Task: estimate the r²SCAN result for the (105) facet of Al2GaNi4 (I4/mmm) (NSP calculation).
Answer: WF 4.66 eV

Q: What does r²SCAN give for the (130) facet of Sc3CaO5 (Cmcm)?
A: The WF is 2.31 eV.

Task: estimate the r²SCAN+U result for the (110) facet of CuLuO3 (Cmc21).
Answer: WF 5.46 eV

Q: What does r²SCAN give for the (103) facet of Ga2Rh2La (P4/nmm)?
A: The WF is 3.84 eV.

Q: What does r²SCAN give for the (001) facet of WV8Ge (P2/m)?
A: The WF is 4.23 eV.

Task: estimate the r²SCAN+rVV10 result for the (112) facet of PdCo4 (C2/c).
Answer: WF 4.81 eV

Task: estimate the r²SCAN result for the (102) surface of YMnC (P42/nnm).
Answer: WF 2.97 eV

Q: What does r²SCAN give for the (110) surface of Fe3Co4 (I4/mmm)?
A: The WF is 4.92 eV.